First-principles data

Crystal	Space group	Case	Theory	Remark	Result
the reaction CH3CH(CH2)CH3* → CH3C(CH2)CH3* + H* on Al-terminated NiAl(100)	-	-	harmonic transition-state theory on optB88-vdW//rev-vdW-DF2	the same calculation in rev-vdW-DF2 missed its lab check on barriers; the barrier may be too low, as DFT didn't follow the whole path	log10 of the rate constant of the forward reaction in s⁻¹ at 200 °C 6.2; log10 of the rate constant of the forward reaction in s⁻¹ at 300 °C 7.4; log10 of the rate constant of the forward reaction in s⁻¹ at 400 °C 8.3; base-10 logarithm of the per-site reverse rate constant in s⁻¹ at 300 °C and unit coverages 3.5
PbZrO3 (lead zirconate)	Pbam, #55	interstitial phosphorus	r2SCAN with HSE06 band edges	a lower state may be missing; the host's gap is unsure	(−1/+3) transition level above the valence band 2.58 eV; (−1/+3) transition level below the conduction band 1.27 eV; (−3/−1) transition level above the valence band 2.83 eV; (−3/−1) transition level below the conduction band 1.03 eV
amorphous indium gallium oxide with an atomic In:Ga ratio of 1:5	-	O atom (bonded to 2 In and 1 Ga; 2.56 Å from the defect) at interstitial H (charge +1; as a hydroxyl; nearest metals Ga at 2.3 Å, In at 2.6 Å, Ga at 2.7 Å, In at 2.9 Å and In at 2.9 Å)	HSE06 on r2SCAN geometries	such values missed their lab check; a learned potential made the glass	C_Q(¹⁷O) 5.78 MHz
distorted, bare (100) slab of cubic TaN	-	Si atom (in I2Si; bonded to 2 I, and to Ta of the surface) of reacted SiI4 (split into I2Si (on Ta) and 2 × I (on Ta)), coverage 0.65 per nm²	r2SCAN ΔSCF on r2SCAN+rVV10 geometries	its lab check passed, but had no case like this; the thin slab distorts; the surface is metastable, as it has a lower form; the slab is probably too thin, so it may be 0.4 eV off; other products may be lower	Si 2p3/2 binding energy (referenced to the Fermi level, calibrated to one measured line) 99.62 eV
interstitial O near the interface of Al2O3 on GaN(0001)	-	5.9 Å into the GaN from interface 1, the Ga face, (0001), of GaN against Al2O3, bonded to 4 Ga at charge +2, bonded to 3 Ga + 1 N at charge 0	HSE06 hybrid DFT	one site in one model; includes a wider rearrangement of the stack; the defect moves or rebonds away from this site; this method missed its lab check	E(+1/0) − E_V, with E_V of amorphous Al2O3 1.94 eV; depth of the (+1/0) defect level below the conduction band edge of amorphous Al2O3 3.50 eV
ethylcyclopentadienyl elimination step Al(CH3CH(CH2)CH3)(EtCp)* ⟶ Al(CH3CH(CH2)CH3)* + EtCp* on a RuAl(110) slab with mixed Al/Ru termination	-	-	RPBE//rev-vdW-DF2	this method puts whole depositions too far uphill; an adsorbate's ring lies on the surface, and has nearly left its metal	reaction energy with each species adsorbed separately -0.62 eV
Zn2SiO4 in non-crystalline form	-	reaction Si-O + H2 → Si-H + H-O of one molecule with one Si-O bond, at one 1.68 Å bond picked as typical, with the attacked Si bonded to 4 O, and the leaving O to 1 Si and 3 Zn at angles of 87°, 108° and 108° to the bond	PBE0-D3(BJ) on r2SCAN+rVV10 geometries	not checked against measurements; a learned potential made the glass; the search is unsure in glasses with a metal	energy of the pre-reaction complex relative to the gas-phase molecule and the bare glass 0.03 eV
N on O's site in amorphous Ga-Zn oxide (Ga:Zn = 1:2)	-	at an O site originally bonded to Ga at 1.86 Å, Ga at 1.88 Å, Zn at 1.96 Å	HSE06 (relaxed in HSE06)	a learned potential made the glass; not checked against measurements, and a related check on crystals missed; the RPA puts such levels lower in energy; one site in one model	(−1/+1) transition level below the conduction band 1.41 eV
a shorted capacitor of polar (Pca21) ZrO2 (001) between W(110) electrodes	-	8 cation planes thick, bcc W strained to fit the film, abrupt single-domain model, polarization counted from cubic fluorite, with 1/2 O removed and 1/2 N added for each outermost cation at its top interface	RPBE on r2SCAN+rVV10 geometries	not checked against measurements; such voltages were far off in lab checks, mostly with the wrong sign	built-in voltage (Φ_Bn,top − Φ_Bn,bottom)/q at D = 0 -0.28 V
the reaction HCl* → Cl* + H* on Si-terminated NiSi2(111) precovered with 5.2 Cl per nm²	-	1.15 nm² cell	harmonic transition-state theory on RPBE//rev-vdW-DF2	-	log10 of the rate constant of the forward reaction in s⁻¹ at 200 °C 8.2; log10 of the rate constant of the forward reaction in s⁻¹ at 300 °C 8.9; log10 of the rate constant of the forward reaction in s⁻¹ at 400 °C 9.4; base-10 logarithm of the per-site reverse rate constant in s⁻¹ at 300 °C and unit coverages 2.4
fluorinated monoclinic HfO2(-111), with 18.3 F per nm², after adding 6.1 HF per nm²	-	one impact of a neutral 25 eV Ar atom, incident along the normal, on a line that passes 1.12 Å from H 2.2 Å below the top and 0.58 Å from O 2.9 Å below the top, slab at 0 K, depths below the host's highest atom, negative above it	r2SCAN molecular dynamics	the total energy wasn't well conserved; one trajectory, not a mean	projectile KE after 307.7 fs 1.81 eV
amorphous indium gallium oxide with an atomic In:Ga ratio of 2:1	-	O atom (neighbours Ga at 1.92 Å (which has 4 O), In at 2.23 Å (6 O), In at 2.27 Å (5 O), In at 2.40 Å (6 O); 2.77 Å from the defect) at an O vacancy holding one H (charge +1; as H on metal; the missing O was bonded to 1 In and 2 Ga; nearest metals Ga at 1.9 Å, Ga at 2.5 Å, In at 2.6 Å, In at 2.9 Å and Ga at 3.6 Å)	r2SCAN meta-GGA	such values missed their lab check; a learned potential made the glass; the sign means little, as η is near 1	C_Q(¹⁷O) -3.03 MHz; quadrupolar asymmetry parameter η_Q 0.90
fluorine adatom on Si-terminated MoSi2(112) (tetragonal) bearing 16.9 preadsorbed fluorine atoms per square nanometre	-	1.24 nm² cell	rev-vdW-DF2	the surface itself rearranges; the layer has a lower arrangement that the search missed; may include a further rebuilding of the surface	sum of net atomic Bader charges over the adsorbate -0.83 e; Δφ on adsorption 0.19 eV; highest harmonic vibrational frequency of the adsorbate 688 cm-1
isolated Rh atom dissolved in borosilicate glass (B/Si = 4/15)	-	charge +1, Fermi level at mid-gap, mean over cells' lowest sites	r2SCAN+rVV10 on r2SCAN geometries	not checked against measurements; the glass is a bond-switching model	insertion energy relative to bulk Rh 3.82 eV; dissolution energy with respect to a free Rh atom -1.96 eV
β-Si3N4(0001) with 6.0 NH2 and 6.0 NH per nm²	-	band of the antisymmetric Mo-F stretch of F bonded to Mo (mixed with the torsion of NH2 bonded to Si; one mode per cell) at the reacting site after the step N-MoF5* + NH3 → N-MoF4(NH2)* + HF (earlier: MoF6 binds at N-H and loses F as HF; one surface proton had also moved), 1.5 nm² cell	DFT (PBEsol)	such values missed their lab check in r2SCAN+rVV10; the product may have lower forms; less sure, as it couples to atoms that were held	harmonic vibrational frequency 462 cm-1
amorphous gallium zinc oxide with an atomic Ga:Zn ratio of 5:1	-	O atom (bonded to 3 Ga at 1.80 to 1.92 Å), defect-free, quenched sample 3	LAK on r2SCAN geometries	such values missed their lab check; a learned potential made the glass	C_Q(¹⁷O) 5.08 MHz
diamond (Fd-3m) with Sb on 1.56% of the C sites (2.8×10²¹ cm⁻³)	-	periodic array of neutral dopants, at the undoped r2SCAN lattice, no spin-orbit coupling	HSE06 on r2SCAN geometries	this method missed its lab check	theoretical ΔE_g (undoped host, same electron density, jellium background) -0.071 eV; Drude effective mass of the pure host with as many conduction electrons on a homogeneous positive background 0.419 m0; Drude plasma frequency of the pristine host with the same electron concentration and a uniform compensating background 3.02 eV
the reaction CH4* → CH3* + H* on Rh(211) precovered with 7.5 CH3 per nm²	-	1.07 nm² cell	harmonic transition-state theory on r2SCAN+rVV10//rev-vdW-DF2	the same calculation in rev-vdW-DF2 missed its lab check on clean surfaces' barriers; the slab's lower magnetic state isn't used	log10 of the rate constant of the forward reaction in s⁻¹ at 200 °C -2.2; log10 of the rate constant of the forward reaction in s⁻¹ at 300 °C -0.2; log10 of the rate constant of the forward reaction in s⁻¹ at 400 °C 1.3; base-10 logarithm of the per-site reverse rate constant in s⁻¹ at 300 °C and unit coverages 9.1; log10 of the reactive sticking coefficient at 300 °C, neglecting site blocking by the layer -11.6
A-type lanthanum oxide	-	vacancy-aluminum pair (V_O–Al_La), charge -2, spin 1, on the O site with 4 La at a mean 2.39 Å, about C1 symmetry, nucleus: La with 6 O at 2.38 to 2.84 Å, with the most spin	DD-PBE0 on HSE06 geometries	the ground state is unsure; probably depends on the cell's size	integrated spin magnetization in the atom's Voronoi volume 0.177 electrons
GaN (gallium nitride)	-	lithium-arsenic pair (Li_Ga–As_N), charge +1, spin 1/2, about C1 symmetry, nucleus: As with 1 N at 2.01 Å, 1 Li at 2.32 Å and 2 Ga at 2.41 to 2.46 Å, part of the defect and with the most spin	HSE06 hybrid DFT	a lower, rearranged state exists; the isotropic part lacks core polarization; in a test radical the isotropic part was over 25% off the all-electron value	arsenic-75 hyperfine tensor eigenvalue with the smallest absolute value 127 MHz; ⁷⁵As principal hyperfine coupling constant of intermediate magnitude 137 MHz; ⁷⁵As hyperfine principal component A_zz (largest in magnitude) 619 MHz
Si3H8* → SiH3SiH2SiH2* + H* on Si-terminated NbSi2(10-12) with 13.7 Si/nm² preadsorbed	-	1.53 nm² cell	harmonic transition-state theory on RPBE//rev-vdW-DF2	the layer has a lower arrangement that the search missed; the reactant is unbound in this method, so this means little	log10 of the rate constant of the forward reaction in s⁻¹ at 200 °C 4.0; log10 of the rate constant of the forward reaction in s⁻¹ at 300 °C 5.3; log10 of the rate constant of the forward reaction in s⁻¹ at 400 °C 6.3
(10-14) CoCl2	-	ligand transfer Cl* + Al(CH3)3 → CH3* + AlCl(CH3)2, which hands CH3 to a top Co atom (originally bonded to 5 Cl), 1.49 nm² cell	transition-state theory on r2SCAN+rVV10	this method missed its lab check on barriers; a higher saddle may lie on the way; a lower path may exist; the products lie above the transition state	log10 of the unimolecular rate constant in s⁻¹ at 150 °C, adsorbed state to transition state 2.9; log10 of the unimolecular rate constant in s⁻¹ at 250 °C, adsorbed state to transition state 4.9; log10 of the unimolecular rate constant in s⁻¹ at 350 °C, adsorbed state to transition state 6.3
Hf	P63/mmc	Re on Hf's site	PBEsol on r2SCAN geometries	not checked against measurements	heat of solution of Re from bulk rhenium 0.87 eV
NiSi (nickel monosilicide)	Pnma, #62	Ir randomly substituted for Ni, 3.1 per 100 lattice sites, or 6% of the Ni sites	DFT (PBEsol)	-	typical nearest-neighbor distance d(Ir–Ir) 4.14 Å; typical nearest-neighbor distance from Ir to Ni 2.69 Å; typical nearest-neighbor distance from Ir to Si 2.34 Å; typical nearest-neighbor distance d(Ni–Ni) 2.66 Å; typical nearest-neighbor distance from Ni to Si 2.27 Å; typical nearest-neighbor distance d(Si–Si) 2.64 Å
Ge(110) whose top Ge atoms each carry one H, after 4.4 O per nm² have adsorbed	-	removal of one surface atom as Ge(g), 1.36 nm² cell	HSE06//r2SCAN+rVV10	not checked against measurements; an upper bound	energy of removal at the most favourable site found, using surface ligands where any are needed 6.64 eV
Ru(0001), with a quarter layer of O in hcp hollows (2×2)	-	C atom (bonded to H, 2 C and Mo; one of 2 alike) of intact adsorbed Mo(C6H6)2, coverage 0.99 per nm²	RPBE ΔSCF on r2SCAN+rVV10 geometries	not checked against measurements; partly dissociated, with a bond stretched by over 18%; at best metastable, as a reacted form is lower; a bond of the surface opens	core-level C 1s binding-energy shift (relative to C bonded to H, 2 C and Mo in gaseous Mo(C6H6)2, after adding the adsorbate-free surface's work function) -0.97 eV
Si(OH)3-CF3 cluster (modelling a low-k film, as deposited or after a plasma) undergoing Si-C bond cleavage by F⁻ in water	-	3 further explicit waters, etchant at 1 mol/L, associative path	ωB97M-V/SMD//B3LYP-D4	this method missed its lab check	ΔE_elec of the reactant complex vs. separated reactants -72.9 kJ mol⁻¹; E_el(TS1, Si-F formation) − E_el(separated reactants) -67.0 kJ mol⁻¹; electronic energy of the adduct intermediate relative to the separated reactants -103.7 kJ mol⁻¹; electronic energy of the second transition state (Si–C bond breaking with hydrogen transfer) with respect to the isolated reactants -30.9 kJ mol⁻¹; relative electronic energy of the product complex (separated reactants set to zero) -162.5 kJ mol⁻¹
gaseous BH3(OMe2)	-	name: (dimethyl ether)trihydridoboron	binary-encounter-Bethe (BEB) theory on G0W0 levels//ωB97X-D3(BJ)	not checked against measurements	peak position of the electron-impact ionization cross section 75 eV
Si (silicon)	-	tungsten at a substitutional site, charge -1, 1 unpaired electron	HSE06 hybrid DFT	from a small supercell, whose images affect the defect strongly; the force constants are rough	stretching force constant between tungsten and each of its 4 nearest silicon atoms 11.6 eV/Å²
amorphous InGaZnO4 slab bearing 6.9 OH per square nanometer of surface	-	band of the symmetric Si-H stretch of SiH2 bonded to two O (one mode per cell) at the reacting site after the step O-SiH3* + H2O → O-SiH2(OH)* + H2 (earlier: SiH3(NiPr2) binds at O-H and loses NiPr2 as HNiPr2), 1.2 nm² cell	r2SCAN+rVV10	such values missed their lab check in r2SCAN+rVV10; one small patch, and a learned potential made the glass; the product may have lower forms	harmonic vibrational frequency 2157 cm-1; Morse-corrected vibrational frequency 2078 cm-1; harmonic frequency ω of the deuterated analog (D for H) 1547 cm-1
AlCl3* scission to AlCl2* + Cl* on Al-terminated Al3Ta (110) precovered by 8.6 Cl nm⁻²	-	1.4 nm² cell	harmonic transition-state theory on optB88-vdW//rev-vdW-DF2	the same calculation in rev-vdW-DF2 missed its lab check on clean surfaces' barriers; the surface itself rearranges; the layer rearranges into a higher form than its reference, and a lower one may exist; an adsorbed state may be short-lived; the layer has a lower arrangement that the search missed; the barrier may be far too high, as the path may not begin at the reactant's lowest pose; may include a further rebuilding of the surface; no saddle, and the path may rise further; may be too fast, as any rise to the separated fragments isn't counted	log10 of the rate constant of the forward reaction in s⁻¹ at 200 °C -4.4; log10 of the rate constant of the forward reaction in s⁻¹ at 300 °C -1.7; log10 of the rate constant of the forward reaction in s⁻¹ at 400 °C 0.2
otherwise clean AlAs(001)-c(4×4)β	-	reaction C2H5* → H* + C2H4(g) (β-hydride elimination; the group's β H atom goes to the As atom that bore the alkyl) at the two atoms of one dimer (As-C2H5 and bare As), the dimer is the middle one of its block, 1.28 nm² cell	HSE06-D3(BJ)//r2SCAN+rVV10	not checked against measurements; other bonds change too; the surface rearranged as it relaxed	energy change of reaction, final state = separated products 1.49 eV; reaction energy to the adsorbed products, before desorption 1.19 eV; energy of desorption of the gaseous product 0.31 eV